At the RPBE ΔSCF on r2SCAN+rVV10 geometries level, a surface Ru atom (bonded to H and 9 Ru; level with the adsorbate-free surface's top heavy atom; one of 2 alike) beside intact adsorbed Mo(NMe2)4 on pristine Ru(0001) (surface coverage 0.99 nm⁻²) (remark: its lab check passed, but had no case like this) shows a core-level Ru 3d5/2 binding energy (from the Fermi level, calibrated to one measured line) of 279.66 eV and a core-level Ru 3d5/2 binding-energy shift (relative to the substrate's own line) of -0.33 eV.